Task: estimate the DFT-r2SCAN result for an O atom (bonded to 1 Ga and 2 Zn; to 1 In, 1 Ga and 1 Zn without the defect; 3.23 Å from the defect) at an O vacancy holding one H (charge -1; as H on metal; the missing O was bonded to 2 In and 2 Zn; nearest metals Zn at 1.7 Å, Zn at 1.9 Å, In at 2.7 Å, In at 2.7 Å and Ga at 3.2 Å) in a-InGaZnO4 (cooling rate 270 K/ps) (remark: such values missed their lab check; a learned potential made the glass; metals trap two of the electrons, and in HSE06 such forms are almost never as stable as charge +1; includes a lasting rearrangement of the glass).
Answer: quadrupole coupling C_Q of ¹⁷O 4.31 MHz and field-gradient asymmetry η 0.76

Q: What does DFT-r2SCAN give for an O atom (bonded to 1 In and 2 Ga; 2.86 Å from the defect) at interstitial H (charge -1; as a hydroxyl; nearest metals Ga at 2.4 Å, Zn at 2.7 Å, Ga at 2.8 Å, Zn at 2.8 Å and Zn at 3.0 Å) in a-In–Ga–Zn–O with cation ratio In:Ga:Zn = 3:1:1 (remark: such values missed their lab check; a learned potential made the glass; it may ionize in a larger cell; metals trap two of the electrons, and in HSE06 such forms are almost never as stable as charge +1; includes a lasting rearrangement of the glass)?
A: The quadrupole coupling C_Q of ¹⁷O is 5.72 MHz and the field-gradient asymmetry η is 0.69.